crystal & symmetry & method & remark & result \\
\hline
SrO$_{4}$Cl$_{2}$ & Ccce & rev-vdW-DF2 & doubtful & hole mass (harmonic mean over directions) 2.516 m_e \\
CdZn3S3Te & Imm2 & PBEsol & - & hole mass (harmonic mean over directions) 0.253 m_e \\
AlMgZnSbO$_{6}$ & R3 & PBEsol & - & hole mass (harmonic mean over directions) 1.962 m_e; shear modulus (Hill average) 97.64 GPa; Young's modulus (Hill average) 250.8 GPa; elastic constant C11 356.7 GPa; elastic constant C12 141.7 GPa; elastic constant C13 115.1 GPa \\
TiGeN$_{2}$O & Cc & PBEsol & - & hole mass (harmonic mean over directions) 1.826 m_e; shear modulus (Hill average) 38.03 GPa; Young's modulus (Hill average) 98.90 GPa; Poisson's ratio (Hill average) 0.300; longitudinal speed of sound in a polycrystal 6.130 km/s \\
CaBi2O6 & P-31m & SCAN+rVV10 & - & hole mass (harmonic mean over directions) 3.666 m_e \\
SrTeO$_{4}$ & C2/c & N12 & doubtful & hole mass (harmonic mean over directions) 2.714 m_e \\
Ti$_{2}$Pt$_{2}$GaSb & I$\bar{4}$2d & LAK & - & hole mass (harmonic mean over directions) 0.773 m_e \\
In$_{2}$Al$_{3}$GaAs$_{4}$Sb$_{2}$ & P1 & PBEsol & doubtful: it relaxed to a cell whose proportions differ from the given one's by over 8% & hole mass (harmonic mean over directions) 0.105 m_e; shear modulus (Hill average) 31.78 GPa; Young's modulus (Hill average) 80.98 GPa; highest zone-centre vibration of the computed cell 347.8 cm⁻¹; energy of mixing from InAl2As2Sb and InGa2As2Sb in the Cm structure -2.041 meV/atom; Poisson's ratio (Hill average) 0.274 \\